When Cr2Cu5Ga3 [P4/nmm] is calculated with r2SCAN meta-GGA, the density is 8.06 g/cm³, the energy above competing phases is 33 meV/atom and the states at Fermi level is 0.29 per eV per atom. We ran r2SCAN meta-GGA on YScSe3 [Pnma] and found that its density is 5.07 g/cm³, its energy above competing phases is 23 meV/atom and its cohesive energy is 5.21 eV/atom. When trigonal Mn2PbAs [P-3m1] is calculated with r2SCAN meta-GGA, the density is 7.56 g/cm³, the cohesive energy is 3.20 eV/atom and the states at Fermi level is 0.455 per eV per atom. When LaZrO2 [P3] is calculated with r2SCAN meta-GGA, the density is 6.51 g/cm³, the energy above competing phases is 98 meV/atom, the cohesive energy is 6.78 eV/atom and the states at Fermi level is 0.14 per eV per atom.